Hf₄CoCu₃ in Pmm2, #25 / DFT-r2SCAN / mean Bader charge (Hf): 1.38 e / mean Bader charge (Co): -1.52 e / mean Bader charge (Cu): -1.34 e
YbPtO3 in Cmcm / DFT-r2SCAN / mean Bader charge (Yb): 1.95 e / mean Bader charge (Pt): 1.32 e / mean Bader charge (O): -1.09 e
CmIrO₄ in P2₁/c, #14 / DFT-r2SCAN / mean Bader charge (Cm): 2.22 e / mean Bader charge (Ir): 2.02 e / mean Bader charge (O): -1.06 e
Sr2YbSbO6 in P21/c / DFT-r2SCAN / mean Bader charge (Sr): 1.62 e / mean Bader charge (Yb): 2.14 e / mean Bader charge (Sb): 3.05 e / mean Bader charge (O): -1.41 e
ScMgZn₃ in Cmcm, #63 / DFT-r2SCAN / mean Bader charge (Sc): 1.50 e / mean Bader charge (Mg): 1.47 e / mean Bader charge (Zn): -0.99 e
CsV₃[BP₂O₈(OH)₂]₂·2H₂O in C2/m, #12 / r2SCAN+U / mean Bader charge (Cs): 0.93 e / mean Bader charge (V): 2.06 e / mean Bader charge (H): 0.64 e / mean Bader charge (B): 2.45 e / mean Bader charge (P): 3.89 e / mean Bader charge (O): -1.49 e
Au₃InSn in Pmmn, #59 / DFT-r2SCAN / mean Bader charge (Au): -0.53 e / mean Bader charge (In): 0.81 e / mean Bader charge (Sn): 0.77 e
Li₅IrO₆ in C2/m, #12 / DFT-r2SCAN / mean Bader charge (Li): 0.90 e / mean Bader charge (Ir): 2.39 e / mean Bader charge (O): -1.15 e
EuAuSn in Imm2 / DFT-r2SCAN / mean Bader charge (Eu): 1.35 e / mean Bader charge (Au): -1.12 e / mean Bader charge (Sn): -0.23 e
HfTa₂N in P4/nmm, #129 / DFT-r2SCAN / mean Bader charge (Hf): 1.83 e / mean Bader charge (Ta): 0.07 e / mean Bader charge (N): -1.97 e
MnAs₂Te₄ in C2/m, #12 / r2SCAN+rVV10 / mean Bader charge (Mn): 0.97 e / mean Bader charge (As): 0.18 e / mean Bader charge (Te): -0.33 e
Ba₂In₇Si in P-4m2, #115 / DFT-r2SCAN / mean Bader charge (Ba): 1.28 e / mean Bader charge (In): -0.27 e / mean Bader charge (Si): -0.69 e
Cs₂SrMgSb₂ in Ibam, #72 / r2SCAN+rVV10 / mean Bader charge (Cs): 0.69 e / mean Bader charge (Sr): 1.32 e / mean Bader charge (Mg): 1.50 e / mean Bader charge (Sb): -2.10 e
Ag₈CuF₆ in P-1, #2 / DFT-r2SCAN / mean Bader charge (Ag): 0.38 e / mean Bader charge (Cu): 1.36 e / mean Bader charge (F): -0.74 e
Sr₄Pd₃Si in Pmm2, #25 / DFT-r2SCAN / mean Bader charge (Sr): 1.31 e / mean Bader charge (Pd): -1.42 e / mean Bader charge (Si): -0.98 e
LiCu₂BP₂O₈(OH)₂ in C2/c, #15 / r2SCAN+U / mean Bader charge (Li): 0.91 e / mean Bader charge (Cu): 1.32 e / mean Bader charge (H): 0.63 e / mean Bader charge (B): 2.45 e / mean Bader charge (P): 3.87 e / mean Bader charge (O): -1.50 e
PbGdCuSe₃ in Cmcm, #63 / r2SCAN+rVV10 / mean Bader charge (Pb): 1.06 e / mean Bader charge (Gd): 1.81 e / mean Bader charge (Cu): 0.29 e / mean Bader charge (Se): -1.05 e
Mg₃₀CoMnO₃₂ in P4/mmm, #123 / r2SCAN+U / mean Bader charge (Mg): 1.74 e / mean Bader charge (Co): 1.31 e / mean Bader charge (Mn): 1.47 e / mean Bader charge (O): -1.72 e
Li2MnSiS4 in Pna21 / DFT-r2SCAN / mean Bader charge (Li): 0.89 e / mean Bader charge (Mn): 1.24 e / mean Bader charge (Si): 2.71 e / mean Bader charge (S): -1.43 e
MgSnSiO₅ in C2/c, #15 / DFT-r2SCAN / mean Bader charge (Mg): 1.79 e / mean Bader charge (Sn): 2.65 e / mean Bader charge (Si): 3.31 e / mean Bader charge (O): -1.55 e
Gd2AuAl6Si4 in R-3m / DFT-r2SCAN / mean Bader charge (Gd): 1.50 e / mean Bader charge (Au): -4.01 e / mean Bader charge (Al): 1.85 e / mean Bader charge (Si): -2.53 e
C₂₀H₁₄Br₂O₂ in P-1, #2 / r2SCAN+rVV10 / mean Bader charge (C): 0.09 e / mean Bader charge (H): 0.05 e / mean Bader charge (O): -1.13 e / mean Bader charge (Br): -0.10 e
Hf₂IrAu in P4/mmm, #123 / DFT-r2SCAN / mean Bader charge (Hf): 1.69 e / mean Bader charge (Ir): -1.90 e / mean Bader charge (Au): -1.48 e
Nb₁₀Ge₆B in P-31m, #162 / DFT-r2SCAN / mean Bader charge (Nb): 0.90 e / mean Bader charge (Ge): -1.24 e / mean Bader charge (B): -1.55 e
Y₆CoRh₂ in P2₁/c, #14 / DFT-r2SCAN / mean Bader charge (Y): 1.23 e / mean Bader charge (Co): -2.15 e / mean Bader charge (Rh): -2.62 e
Ba2ZnAs2 in P21/c / r2SCAN+rVV10 / mean Bader charge (Ba): 1.33 e / mean Bader charge (Zn): 0.17 e / mean Bader charge (As): -1.42 e
YMo2Al4 in I4/mmm / DFT-r2SCAN / mean Bader charge (Y): 1.54 e / mean Bader charge (Mo): -0.89 e / mean Bader charge (Al): 0.06 e
NiHI₃ in P-1, #2 / r2SCAN+U+rVV10 / mean Bader charge (Ni): 0.79 e / mean Bader charge (H): 0.02 e / mean Bader charge (I): -0.27 e
LaAu₅ in F-43m, #216 / DFT-r2SCAN / mean Bader charge (La): 1.73 e / mean Bader charge (Au): -0.35 e
TiCu6Be6 in Immm / DFT-r2SCAN / mean Bader charge (Ti): 1.49 e / mean Bader charge (Cu): -1.61 e / mean Bader charge (Be): 1.36 e
Ta3Ir5 in Cmmm / DFT-r2SCAN / mean Bader charge (Ta): 1.53 e / mean Bader charge (Ir): -0.92 e
Ca₃InSn₃ in C2/m, #12 / DFT-r2SCAN / mean Bader charge (Ca): 1.36 e / mean Bader charge (In): -0.40 e / mean Bader charge (Sn): -1.23 e